compound	case	theory	remark	adsorption energy before reaction (negative if bound) [eV]	reaction energy (from the separated reactants to the separated products) [eV]	reaction energy (from the separated reactants to the separated products, at the best site found) [eV]	reaction energy (from the separated reactants to the adsorbed products, before desorption) [eV]	desorption energy of the gaseous product [eV]
α-cristobalite SiO2(101) slab terminated with Cl at an areal density of 4.9 nm⁻²	etch step (*O)SiCl3 + HF(g) → *OH + SiCl3F(g) (HF breaking the last Si-O back bond; once the site has reacted with 2 HCl), 1.63 nm² slab model	rev-vdW-DF2//r2SCAN+rVV10	not checked against measurements	-0.26	-0.07	-0.10	-0.38	0.31